* rhombohedral Al3GaO6 in R-3, #148: PBE density 4.529 g/cm³, mean distance to the nearest neighbour 1.880 Å, lattice constant a 4.862 Å, lattice constant c 26.51 Å
* orthorhombic Ge5Si3 in Amm2, #38, at 5 gigapascals: PBE volume 21 Å³ per atom